compound & symmetry & system & method & remark & result \\
\hline
a-In–Ga–Zn–O with cation ratio In:Ga:Zn = 4:1:1 & - & O atom (bonded to 3 In and 1 Ga; 3.18 Å from the defect) at interstitial H (charge -1; as H on metal; nearest metals Zn at 1.6 Å, In at 2.4 Å, Ga at 2.9 Å, In at 3.0 Å and In at 3.0 Å) & r2SCAN meta-GGA & not checked against measurements; a learned potential made the glass; usually not the lowest form at this charge; without the cell's charged background, about 0.2 eV higher per unit of positive charge; with the core hole its sign may differ & initial-state oxygen 1s core-electron binding energy minus its mean value in the film without defects 0.71 eV; initial-state O 1s core-level binding energy shift relative to the same atom in the defect-free structure -0.14 eV \\
a free-standing (-111) film of 5 cation layers cut from monoclinic (P21/c) HfO2 & - & with 1 HF taken up on each face per 44 Å² cell & r2SCAN+rVV10 & not checked against measurements & mean bond distance for surface fluorine with 1 nearest-neighbour cation 2.02 Å; mean net atomic charge from Bader analysis for surface fluorine bound to 1 cation -0.77 e; mean bond distance from surface O to its 3 nearest-neighbor cations 2.12 Å; avg. Bader charge of surface O (CN = 3) -1.31 e; mean bond distance from surface O to its 4 nearest-neighbor cations 2.17 Å; avg. Bader charge of surface O (CN = 4) -1.34 e \\
gaseous InH2Et & - & name: ethyldihydridoindium & G0W0@ωB97X-D3(BJ)//ωB97X-D3(BJ) & - & binding energy of the occupied level numbered 1 from the HOMO, degenerate sets counted once 9.4 eV \\
clean Ir(111) & - & band of the Mo-Cl stretch of Cl bonded to Mo (one mode per cell) at the reacting site after the step MoO2Cl2 → MoOCl2* + O*, 1.0 nm² cell & r2SCAN+rVV10 & the product may have lower forms & avg. bond length (stretching bonds) 2.259 Å; interatomic force constant along the bond axis, from the Cartesian Hessian 14.2 eV/Å² \\
amorphous In-Ga-Zn oxide (In:Ga:Zn = 1:1:4) & - & metal with a share of the trapped electrons at an O vacancy (charge 0) & r2SCAN meta-GGA & such values missed their lab check; a learned potential made the glass & mean abs(C_Q) of ⁶⁷Zn for 22 sites with Zn as that atom 19.2 MHz; min abs(C_Q) of ⁶⁷Zn over 22 sites where the atom is Zn 5.5 MHz; ⁶⁷Zn C_Q magnitude (max of 22 Zn sites) 39.0 MHz; 1σ spread in the magnitude of C_Q(⁶⁷Zn) across 22 Zn sites 9.0 MHz \\
ZnO & P63mc & wurtzite structure, in hydrostatic tension & HSE06 on r2SCAN geometries & on a coarse k-mesh that may miss the band edges & band gap at the r2SCAN maximum stress 1.77 eV \\
α-cristobalite SiO2(101) with 4.9 single silanols per nm² & - & C atom (in C12H14O3Y; bonded to 3 H and C; one of 2 alike) of the adsorbed product of the step O-Y(MeCp)2* + O3 → O-Y(MeCp)(MeCpO3)* (earlier: Y(MeCp)3 binds at O-H and loses MeCp as MeCpH), coverage 0.61 per nm² & PBEsol ΔSCF on r2SCAN+rVV10 geometries & its lab check passed, but had no case like this; the product may have lower forms & binding energy E$_{b}$ of the carbon 1s level with respect to the vacuum level of the surface without adsorbates (calibrated to one measured line) 290.06 eV \\
Ge(100)-(2×1):H with one H bonded to each Ge of every dimer & - & band of the rock of CH2 bonded to C and N (mixed with the rock of CH3 bonded to C; the lower in wavenumber of 2 such; 2 modes per cell) at the reacting site after the step Ge-H* + Hf(NEtMe)4 → Ge-Hf(NEtMe)3* + HNEtMe, 1.3 nm² cell & rev-vdW-DF2 & not checked against measurements; the product may have lower forms & IR intensity per cell with the field normal to the surface 0.4 km/mol \\